Calculated properties

Q: What does DFT-r2SCAN give for the cadmium beryllium sulfide Cd4BeS5 (space group No. 119)?
A: The lowest optical phonon at the zone centre (negative if imaginary) is 39.60 cm⁻¹.

Q: What does EAM (force field) give for CuNiAl12 intermetallic (space group No. 148) (-1.5% uniaxial strain parallel to [11-20])?
A: The volume is 15.9 Å³/atom.